Calculated properties

[HSE06 hybrid DFT] baddeleyite-type HfO₂, sulfur incorporated on the oxygen sublattice complexed with interstitial hydrogen, charge 0, spin 1/2, on the O site with 3 Hf at a mean 2.08 Å, about C1 symmetry, nucleus: H with 1 S at 1.84 Å and 2 Hf at 1.98 to 2.36 Å, part of the defect and with the most spin (remark: this charge is never the stable one): ¹H isotropic hyperfine coupling constant = 632 MHz, electron–nuclear dipolar coupling A_dip of ¹H (A∥ = A_iso + 2A_dip) = 8.05 MHz, Voronoi spin population of the atom = 0.369 electrons, integrated s spin density inside the atomic PAW sphere = 0.165 electrons, Np↑ − Np↓ in the atom's PAW sphere = 0.002 electrons
[HSE06 hybrid DFT] zinc-blende GaAs (F-43m), Se on As's site next to interstitial H, charge +1, spin 1/2, about C3v symmetry, nucleus: H with 1 Ga at 1.69 Å and 1 Se at 1.76 Å, part of the defect, 1.76 Å from the atom with the most spin (remark: this charge is never the stable one): ¹H isotropic hyperfine coupling constant = 207 MHz, electron–nuclear dipolar coupling A_dip of ¹H (A∥ = A_iso + 2A_dip) = 15.3 MHz, Voronoi spin population of the atom = 0.222 electrons, integrated s spin density inside the atomic PAW sphere = 0.054 electrons, Np↑ − Np↓ in the atom's PAW sphere = 0.009 electrons
[PBEsol on HSE06 geometries] anatase TiO₂ (I4₁/amd), aluminum incorporated on the titanium sublattice complexed with interstitial hydrogen, charge +1, spin 1/2, about Cs symmetry, nucleus: H with 1 O at 0.98 Å, part of the defect, 3.83 Å from the atom with the most spin (remark: a lower, rearranged state exists): ¹H isotropic hyperfine coupling constant = -0.40 MHz, electron–nuclear dipolar coupling A_dip of ¹H (A∥ = A_iso + 2A_dip) = 1.01 MHz, Voronoi spin population of the atom = 0.000 electrons
[HSE06 hybrid DFT] 4H-SiC, titanium incorporated on the silicon sublattice complexed with interstitial hydrogen, 4H polytype, charge 0, spin 1/2, on the quasi-cubic site of Si, about Cs symmetry, nucleus: H with 1 C at 1.12 Å and 1 Ti at 1.78 Å, part of the defect, 1.78 Å from the atom with the most spin (remark: this charge is never the stable one): ¹H isotropic hyperfine coupling constant = -0.11 MHz, electron–nuclear dipolar coupling A_dip of ¹H (A∥ = A_iso + 2A_dip) = 15.2 MHz, Voronoi spin population of the atom = 0.052 electrons, integrated s spin density inside the atomic PAW sphere = 0.001 electrons, Np↑ − Np↓ in the atom's PAW sphere = 0.004 electrons